crystal & system & method & remark & result \\
\hline
TMA adsorbed on Si(100)-(2×1) with one F on each dimer atom & non-dissociative adsorption, θ = 0.85 nm⁻² & r²SCAN+rVV10 & not checked against measurements; counts from the monomer, though the vapour can be largely dimers; at best metastable, as a reacted form is lower in r2SCAN+rVV10 & adsorption energy (negative if bound) -0.63 eV \\
H2 adsorbed on amorphous SiO2 with 4.1 OH per nm² & coverage 0.69 per nm², intact & RPBE-D3//r²SCAN+rVV10 & the same calculation in r2SCAN+rVV10 missed its lab check; one small patch, and a learned potential made the glass; the surface is metastable, as it has a lower form & adsorption energy (negative if bound) -0.14 eV \\
Co(CO)3(NO) adsorbed on fluorinated monoclinic HfO2(-111), with 18.3 F per nm² & coverage 0.76 per nm², intact & rev-vdW-DF2//r²SCAN+rVV10 & not checked against measurements; the surface is metastable, as it has a lower form & adsorption energy (negative if bound) -0.41 eV \\
POCl$_3$ on the hydroxylated (0001) face of alpha-phase Al$_2$O$_3$ bearing 15.3 bridging OH nm⁻² & non-dissociative adsorption, θ = 0.73 nm⁻² & HSE06-D3//r²SCAN+rVV10 & not checked against measurements & adsorption energy (negative if bound) -0.68 eV \\
RuOF on the (0001) surface of ruthenium precovered with 5.9 nitrogen atoms per nm² & 1.02 nm² of surface per periodic cell & RPBE//rev-vdW-DF2 & the same calculation in rev-vdW-DF2 missed its lab check on clean surfaces & adsorption energy (negative if bound) -2.87 eV; change in adsorption energy from the clean surface (positive if weaker) 1.07 eV \\
CH$_2$NH* on Mo(321) & - & RPBE//rev-vdW-DF2 & the same calculation in rev-vdW-DF2 missed its lab check & adsorption energy (negative if bound) -1.85 eV; formation energy (against CH4(g), NH3(g) and H2(g)) 0.61 eV \\